Compound; Symmetry; Case; Functional; Energy relative to the unstrained cell [meV/atom]; Mean in-plane stress, positive in tension [GPa]
dimagnesium silicide; Fm-3m; (111) biaxial strain, ε = +1%; LAK; 1.923; 1.449
Cs2NaCdF6; Fm-3m; (001) biaxial strain, ε = +3.6%; PET-MAD-S 1.6 (machine-learned potential); 7.799; 1.921